First-principles data

1. Ir$_{6}$Mg$_{5}$Si [Immm]: r²SCAN interband part of Im ε(ω) at a photon energy of 3 eV 9.9, interband part of Im ε(ω) at a photon energy of 5 eV 6.1
2. Bi$_{8}$AuPt$_{2}$ [C2/m]: r2SCAN+rVV10 interband part of Im ε(ω) at a photon energy of 0.5 eV 142, interband part of Im ε(ω) at a photon energy of 0.75 eV 89, interband part of Im ε(ω) at a photon energy of 1 eV 63, interband part of Im ε(ω) at a photon energy of 1.25 eV 48, interband part of Im ε(ω) at a photon energy of 1.5 eV 39, interband part of Im ε(ω) at a photon energy of 2 eV 24
3. PbAgHo [P6$_{3}$mc]: r²SCAN interband part of Im ε(ω) at a photon energy of 3 eV 16, interband part of Im ε(ω) at a photon energy of 5 eV 6.8
4. PtLaGe$_{2}$ [Immm]: r²SCAN interband part of Im ε(ω) at a photon energy of 3 eV 16, interband part of Im ε(ω) at a photon energy of 5 eV 9.3
5. Ag$_{4}$LaCa$_{2}$Sr [R$\bar{3}$m]: r²SCAN interband part of Im ε(ω) at a photon energy of 3 eV 4.9, interband part of Im ε(ω) at a photon energy of 5 eV 4.1
6. La3Ir2 [R-3]: r²SCAN interband part of Im ε(ω) at a photon energy of 0.5 eV 85, interband part of Im ε(ω) at a photon energy of 0.75 eV 54, interband part of Im ε(ω) at a photon energy of 1 eV 35, interband part of Im ε(ω) at a photon energy of 1.25 eV 23, interband part of Im ε(ω) at a photon energy of 1.5 eV 22, interband part of Im ε(ω) at a photon energy of 2 eV 23
7. ZnAuPt$_{2}$ [R$\bar{3}$m]: r²SCAN interband part of Im ε(ω) at a photon energy of 0.5 eV 40, interband part of Im ε(ω) at a photon energy of 0.75 eV 46, interband part of Im ε(ω) at a photon energy of 1 eV 27, interband part of Im ε(ω) at a photon energy of 1.25 eV 19, interband part of Im ε(ω) at a photon energy of 1.5 eV 19, interband part of Im ε(ω) at a photon energy of 2 eV 13
8. Sn$_{2}$Mg$_{2}$Y [P4/mmm]: r²SCAN interband part of Im ε(ω) at a photon energy of 3 eV 12, interband part of Im ε(ω) at a photon energy of 5 eV 6.5
9. AlAu$_{4}$Sc$_{2}$Ca [R$\bar{3}$m]: r²SCAN interband part of Im ε(ω) at a photon energy of 0.5 eV 48, interband part of Im ε(ω) at a photon energy of 0.75 eV 57, interband part of Im ε(ω) at a photon energy of 1 eV 54, interband part of Im ε(ω) at a photon energy of 1.25 eV 38, interband part of Im ε(ω) at a photon energy of 1.5 eV 24, interband part of Im ε(ω) at a photon energy of 2 eV 17
10. Ni$_{2}$Co$_{7}$ [P$\bar{3}$1m]: r²SCAN interband part of Im ε(ω) at a photon energy of 3 eV 19, interband part of Im ε(ω) at a photon energy of 5 eV 4.0
11. Sn$_{3}$PtIr$_{2}$Y$_{3}$ [P$\bar{6}$2m]: r²SCAN interband part of Im ε(ω) at a photon energy of 0.5 eV 51, interband part of Im ε(ω) at a photon energy of 0.75 eV 18, interband part of Im ε(ω) at a photon energy of 1 eV 8.5, interband part of Im ε(ω) at a photon energy of 1.25 eV 17, interband part of Im ε(ω) at a photon energy of 1.5 eV 25, interband part of Im ε(ω) at a photon energy of 2 eV 17
12. CuRhBa$_{2}$ [R3m]: r2SCAN+rVV10 interband part of Im ε(ω) at a photon energy of 3 eV 7.4, interband part of Im ε(ω) at a photon energy of 5 eV 3.0